First-principles data

When a neutral Mg vacancy (next to 4 In and 6 Mg) in Mg7In2Ga [P3m1] (70-atom cell) is calculated with DFT-r2SCAN, the mean outward shift of the defect site's first shell of neighbours is -0.196 Å and the largest shift of a host atom is 2.401 Å.
When a neutral Ge vacancy (V_{Ge}) in Sc2RhGeSi [C2/m] (supercell of 30 atoms) is calculated with DFT-r2SCAN, the mean outward shift of the defect site's first shell of neighbours is 0.009 Å and the largest shift of a host atom is 0.140 Å.
When a neutral C vacancy (V_{C}) (site 1 of 6) in Al4HfZr2C6 [R3m] (supercell of 52 atoms) is calculated with DFT-r2SCAN, the mean outward shift of the defect site's first shell of neighbours is 0.123 Å and the largest shift of a host atom is 0.408 Å.
We ran DFT-r2SCAN on a neutral Si-on-Mg antisite (Si_{Mg}) (7-fold site) in Mg6La2Si3 [P31m] (supercell of 66 atoms) and found that its mean outward shift of the defect site's first shell of neighbours is -0.070 Å and its largest shift of a host atom is 0.194 Å.
When a neutral Hf-on-Ti antisite (Hf_{Ti}) in HfTiMn4 [F-43m] (supercell of 24 atoms) is calculated with DFT-r2SCAN (remark: doubtful), the mean outward shift of the defect site's first shell of neighbours is 0.015 Å and the largest shift of a host atom is 0.027 Å.
When a neutral Al vacancy (V_{Al}) (next to 9 Al and 3 Cu) in CoCuAl3 [R3m] (supercell of 35 atoms) is calculated with DFT-PBEsol, the mean outward shift of the defect site's first shell of neighbours is -0.036 Å and the largest shift of a host atom is 0.068 Å.
We ran DFT-r2SCAN on a neutral Ga vacancy (V_{Ga}) in RbGaP [C2/m] (supercell of 36 atoms) and found that its mean outward shift of the defect site's first shell of neighbours is 0.279 Å and its largest shift of a host atom is 0.608 Å.
When a neutral U vacancy (V_{U}) in CsUAgSe3 [Cmcm] (supercell of 36 atoms) is calculated with DFT-PBEsol, the mean outward shift of the defect site's first shell of neighbours is 0.238 Å and the largest shift of a host atom is 0.356 Å.